With ωB97X-D3(BJ), we obtain for the encounter complex of RuH2(PF3)3 and HI en route to the oxidative-addition product RuH3I(PF3)3 in the gas phase (calculated as a singlet) a scissile I–H bond distance of 1.61 Å, a MBO(I–H) for the bond broken during the reaction of 0.95, a r(Ru–I) for the bond made in the reaction of 2.69 Å, a Ru-I MBO (bond formed on reaction) of 0.60, a r(Ru–H) for the bond made in the reaction of 3.45 Å and a Ru-H MBO (bond formed on reaction) of 0.00. With ωB97X-D3(BJ), we obtain for the oxidative addition IrH(CO)3(g) + HI(g) → IrH2I(CO)3(g) (remark: the path may end in a higher isomer of the product) an I–H distance in the product (broken bond) of 4.31 Å, a Mayer bond order of the broken I-H bond in the product of 0.11, a distance between the newly bonded Ir and I atoms in the product of 2.71 Å, a Mayer bond order between the newly bonded Ir and I atoms in the product of 0.58, a distance between the newly bonded Ir and H atoms in the product of 1.60 Å and a Mayer bond order between the newly bonded Ir and H atoms in the product of 0.78. With ωB97X-D3(BJ), we obtain for the oxidative addition of HI to Rh(hfac)(CO) in the gas phase, giving RhH(hfac)I(CO) (hfac: hexafluoroacetylacetonate) an I–H distance in the product (broken bond) of 2.85 Å, a Mayer bond order of the broken I-H bond in the product of 0.04, a distance between the newly bonded Rh and I atoms in the product of 2.55 Å, a Mayer bond order between the newly bonded Rh and I atoms in the product of 1.06, a distance between the newly bonded Rh and H atoms in the product of 1.49 Å and a Mayer bond order between the newly bonded Rh and H atoms in the product of 0.95. With ωB97X-D3(BJ), we obtain for the oxidative addition of HI to Ir(C2H4)(acac) in the gas phase, giving IrH(C2H4)(acac)I (acac: acetylacetonate) an I–H distance in the product (broken bond) of 2.97 Å, a Mayer bond order of the broken I-H bond in the product of 0.04, a distance between the newly bonded Ir and I atoms in the product of 2.58 Å, a Mayer bond order between the newly bonded Ir and I atoms in the product of 0.90, a distance between the newly bonded Ir and H atoms in the product of 1.52 Å and a Mayer bond order between the newly bonded Ir and H atoms in the product of 0.95.